Calculations on AB-type thermal ALD of IrAl (A = Ir(acac)3, B = AlH(CH₃)₂) on mixed Al/Ir-terminated IrAl(110) (doses: 10 Pa for 2 s then 100 Pa for 10 s, with 5 s purges, acac: acetylacetonate) with a mean-field microkinetic model on r2SCAN+rVV10//rev-vdW-DF2 (worse than guessing on published processes) (remark: this model missed its lab check; the model has no sink for the precursor's carbon, so any that stays limits growth; no growth of IrAl, with solid C favoured; that may be false, as this functional puts deposition too far uphill) yield a net Al growth per cycle (200 °C) of 0.00 atoms/nm² and a net Ir growth per cycle (200 °C) of 0.00 atoms/nm².
With rev-vdW-DF2, we obtain for N(CH₃)₂* → CH₃NCH₂* + H* on Hf/N-terminated HfN(100) (remark: this method missed its lab check; the program warned about an electronic state; the barrier may be too low, as DFT didn't follow the whole path) an activation barrier from the adsorbed reactant of 0.80 eV.
With ωB97M-V//r2SCAN+rVV10 with a CCSD(T) cluster correction, we obtain for the etch step (*Si)2(*SiH)SiH + HF(g) + H2O(g) → (*Si)2(*SiH)SiF + H2(g) + H2O(g) (HF replacing H, with H2O as the proton's relay) on Si(100)-(2×1), with one H on each dimer atom (1.18 nm² cell) (remark: r2SCAN+rVV10 missed its lab check on barriers) an activation barrier (from the adsorbed state) of 1.48 eV, a transition-state energy (relative to the separated reactants) of 0.83 eV, a reverse barrier (from the adsorbed products) of 2.16 eV and an overall barrier (largest rise from any state to a later one, desorption included) of 1.48 eV.
Calculations on the reaction SiCl3CH3(g) → SiCl2CH3* + Cl* (dissociative adsorption) at two neighbouring atoms of a step's edge (bare Si and bare Si) on stepped (0001̄) surface of 4H-SiC (bilayer step height), all other surface sites capped by H (surface cell area 2.62 nm²) with r2SCAN+rVV10 yield a Bader charge of the reacting Cl atom at the transition state of -0.78 e.
With DFT (PBEsol), we obtain for Zr5AgIn3 (P63/mcm) (r2SCAN structure) a ballistic conductance per area (across the (0001) plane) of 0.607 ×10¹⁵ S/m², a ballistic conductance per area (across the (10-10) plane) of 0.285 ×10¹⁵ S/m², a ballistic conductance per area (across the (11-20) plane) of 0.283 ×10¹⁵ S/m² and a ballistic conductance per area (across the (10-11) plane) of 0.525 ×10¹⁵ S/m².
With scalar-relativistic ωB97M-V, we obtain for a pair of neutral He and La atoms in vacuum (lowest-energy state found, separate α and β spatial orbitals) (remark: unlike r2SCAN's) a net number of unpaired spins (1.4 Å apart) of 1, a net number of unpaired spins (1.5 Å apart) of 1, a net number of unpaired spins (1.6 Å apart) of 1, a net number of unpaired spins (1.8 Å apart) of 1, a net number of unpaired spins (2 Å apart) of 1 and a net number of unpaired spins (2.2 Å apart) of 1.
With transition-state theory on HSE06-D3(BJ)//r2SCAN+rVV10, we obtain for the reaction O-H* + O-TaCl4* → (O)2TaCl3* + HCl (later ligand exchange; following O-H* + TaCl5 → O-TaCl4* + HCl; the grafted Ta is bonded to one O and one OH of the surface) on OH-covered a-SiO₂ with 4.1 OH nm⁻² (surface cell area 1.45 nm²) (remark: r2SCAN+rVV10 missed its lab check on barriers; a higher saddle may lie on the way; one patch of a glass that a learned potential made; the products lie above the transition state; the saddle may be that of another motion) a log10 of the rate constant of crossing the barrier in s⁻¹ (100 °C) of 7.4, a log10 of the rate constant of crossing the barrier in s⁻¹ (200 °C) of 8.5, a log10 of the rate constant of crossing the barrier in s⁻¹ (300 °C) of 9.3 and a log10 of the rate constant of crossing the barrier in s⁻¹ (400 °C) of 9.8.
With r2SCAN meta-GGA, we obtain for a Zn atom (bonded to 4 O; 3.97 Å from the defect) at an O vacancy (charge 0; the missing O was bonded to 3 Ga; nearest metals Ga at 1.7 Å, Ga at 1.9 Å, Ga at 2.4 Å, Ga at 2.8 Å and Zn at 3.3 Å) in amorphous InGaZnO4 (cooled at 3 K/ps) (remark: such values missed their lab check; a learned potential made the glass) a quadrupole coupling C_Q of ⁶⁷Zn of 31.5 MHz and a field-gradient asymmetry η of 0.64.
With PBEsol + Boltzmann transport with a constant mean free path, we obtain for cubic LaPt₄Ge₁₂ (Im3̄) (r²SCAN geometry) (remark: the same calculation in r2SCAN missed its lab check) an apparent carrier density from the size of the mean Hall coefficient at 295 K of 2.85 ×10²² cm⁻³ and a Hall mobility at 295 K per nm of mean free path of 1.30 cm²/(V s).
Calculations on the rhodium interstitial in monoclinic hafnia (P2₁/c) (total spin moment of 1 μB in the 0 charge state and 0 μB in the -1 charge state) with r2SCAN meta-GGA (remark: one charge is never the lowest (negative U); one vibration describes it poorly; such values missed their lab check) yield a Huang Rhys factor (charge 0, from the geometry of charge -1) of 59, an effective phonon energy (charge 0, along the 0/-1 configuration coordinate) of 16 meV, a Huang Rhys factor (charge -1, from the geometry of charge 0) of 77 and an effective phonon energy (charge -1, along the 0/-1 configuration coordinate) of 19 meV.
With rev-vdW-DF2, we obtain for the reaction 3 Rh(CH2CHCH2)3(g) + 8 SiH2I2(g) → Rh3Si4(s) + 4 SiI4(g) + 9 CH3CHCH2(g) + 7/2 H2(g) (remark: this method missed its lab check, putting depositions too far uphill) an electronic reaction energy of -11.45 eV, a reaction free energy with each gas at 1 bar (200 °C) of -14.78 eV, a reaction free energy with each gas at 1 bar (300 °C) of -15.55 eV and a reaction free energy with each gas at 1 bar (400 °C) of -16.31 eV.
Calculations on an O atom (bonded to 1 In and 2 Ga; 2.30 Å from the defect) at an O vacancy (charge 0; the missing O was bonded to 1 In and 3 Ga; nearest metals Ga at 1.3 Å, In at 2.2 Å, Ga at 2.4 Å, Ga at 3.0 Å and In at 3.5 Å) in a-InGaO (In:Ga = 1:5) with HSE06 on r2SCAN geometries (remark: such values missed their lab check; a learned potential made the glass) yield a quadrupole coupling C_Q of ¹⁷O of 5.25 MHz.
Calculations on tetragonal NbRu (r²SCAN geometry) with HSE06 hybrid DFT (remark: the lattice has imaginary phonons at 295 K in one or more functionals) yield a product ρλ of resistivity and mean free path (constant mean free path, along a) of 6.38 ×10⁻¹⁶ Ω m², a product ρλ of resistivity and mean free path (constant mean free path, along c) of 4.68 ×10⁻¹⁶ Ω m² and a product ρλ of resistivity and mean free path (constant mean free path, from the conductivity's mean over directions) of 5.69 ×10⁻¹⁶ Ω m².
With rev-vdW-DF2//r2SCAN+rVV10, we obtain for an inhibitor layer of pyridine (bound by pyridine + H* → C5H6N*) on model native oxide of W: a-WO₃, 4.1 OH nm⁻² (1.46 nm² surface unit cell) (remark: r2SCAN+rVV10 missed its lab check on layers' densities and losses; one more molecule would fit; one patch of a glass that a learned potential made; this layer may not form) a saturation coverage (until sites run out or further molecules gain over 0.5 eV less than the first) of 1.4 molecules per nm².
With PBE0-D3(BJ)//ωB97X-D3(BJ), we obtain for the gas-phase dissociative electron attachment e⁻ + InMe2(SiH3) → InMe2⁻ + SiH3 (remark: not checked against measurements) a thermochemical threshold energy at 0 K of 1.44 eV.
With r2SCAN+rVV10, we obtain for tetragonal (P42/nmc) HfO2 with Ti on 6.25% of the cation sites (clamped to the polar phase's (001) plane at -1% biaxial strain, in its own lowest orientation, one quasi-random Hf30Ti2O64 cell) (remark: this method missed its lab check; the tetragonal cell is distorted, and is tetragonal only on average) a mean static permittivity (at fixed strain) of 26.8, a static permittivity normal to the film (at fixed strain, with its fourfold axis in the film's plane) of 31.2, a lowest principal static permittivity (at fixed strain) of 18.8, a middle principal static permittivity (at fixed strain) of 29.7 and a highest principal static permittivity (at fixed strain) of 32.0.